DFT results

Formula	Case	Theory	Remark	¹⁷O quadrupole coupling constant (C_Q) [MHz]
amorphous In-Ga-O with In:Ga = 1:1	O atom (bonded to 2 In and 2 Ga; 2.35 Å from the defect) at an O vacancy (charge 0; the missing O was bonded to 3 In and 1 Ga; nearest metals Ga at 1.5 Å, In at 2.0 Å, In at 2.4 Å, In at 2.5 Å and Ga at 3.5 Å)	LAK on r²SCAN geometries	such values missed their lab check; a learned potential made the glass	3.26